DFT results

compound, symmetry, functional, calculated smallest direct gap [eV]
ZnMg4Se5, "R3m, rhombohedral", LDA, 1.757